Calculated properties

Crystal; Symmetry; System; Functional; Remark; Work function [eV]; experiment
L11 NiCu; -; (10-10)-oriented surface, 4.3-Å-thick slab; vdW-DF-C09; -; 4.92; -
rock-salt hafnium nitride; Fm-3m; (110)-oriented surface, 9.6-Å-thick slab; PBE; -; 3.62; HfN (Fm-3m): work function = 3.7 eV
rock-salt TiN; Fm-3m; (110) surface, 8.9 Å film; r2SCAN; -; 2.93; TiN (Fm-3m): work function = 4.7 eV
cupric oxide (CuO); P42/mmc; (101)-oriented surface, 10.1-Å-thick slab; r2SCAN+D3(BJ); -; 5.49; CuO (tenorite, C2/c): work function = 5.3 eV
AlSb; -; (110) film, about 8 Å thick, with As for the outermost Sb; HSE06; doubtful: this k-mesh is coarse for a metal; 5.17; -
Ti2CSi; Imm2; (100) surface, 8.8 Å film; LDA; -; 4.09; -
marcasite-type copper diselenide; -; (001)-oriented surface, 9.5-Å-thick slab; PBEsol; -; 5.13; -
TiVS2; -; (010) thin film, approximately 12 Å thick, indexed in the unit cell of the ordered structure; PBE; -; 2.78; -
chromium dioxide (CrO2); -; (100) thin film, ~9 Å thick; PBEsol; -; 5.98; -
TaNb5P6; Imm2; (010)-oriented surface, 10.0-Å-thick slab; PBE; -; 4.61; -
face-centered cubic aluminum; -; (001)-oriented surface, 10.0-Å-thick slab; r2SCAN+D3(BJ); doubtful; 4.36; work function = 4.41 eV (fcc, (001) face)
ω-titanium; -; (10-10)-oriented surface, 18.5-Å-thick slab; PBE; -; 3.48; Ti (P63/mmc): work function = 4.33 eV (approximate)
PdAu; P4/nmm; (100) surface, 5.7 Å film; PBE; -; 5.19; -
HfVSe4; P2/m; sheet, 1 layer; PBE; -; 5.35; -
Si2CGe; P3m1; (11-20)-oriented surface, 5.2-Å-thick slab; PBE+D3(BJ); -; 4.69; -
TiNbRu2; P4/mmm; (110)-oriented surface, 8.6-Å-thick slab; AM05; -; 4.12; -